DFT results

[r2SCAN+D3(BJ)-ATM] tetragonal Sr4PBiO [No. 107]: mean electron effective mass = 0.27 electron masses
[GGA-PBEsol] tetragonal MgAuZn2Se4 [No. 121]: formation energy = -0.5 eV per atom
[r2SCAN+D3(BJ)-ATM] trigonal LiIrSe2 [No. 164], keeping the LiIrS2 lattice: theoretical smallest direct gap = 1.183 eV
[MACE-MPA-0 (machine-learned potential)] BeCu2I4 [I-42m]: formation energy = -0.5 eV per atom
[GGA-PBEsol] cubic Ba2LuPO6 [No. 225]: formation energy = -2.9 eV per atom
[HSE] Ag6As2O6SeS [R3]: theoretical smallest direct gap = 1.732 eV
[r²SCAN] CuIn2SnBi [P3m1], on the lattice of AuIn2SnBi: density of states within about 0.2 eV of the Fermi level = 0.479 states/eV per atom
[r2SCAN-L] tetragonal TiTaZrAl5 [No. 123]: volume = 17 Å³ per atom